Computed values

rev-vdW-DF2 predicts that atomic F on Zn-precovered Ru(0001) (13.8 Zn/nm²) (1.02 nm² cell) (remark: the surface itself rearranges) has a total net Bader charge summed over the adsorbate atoms of -0.74 e, a work-function difference between the surface with and without the adsorbate of 0.15 eV and a wavenumber of the stiffest harmonic adsorbate mode of 319 cm⁻¹.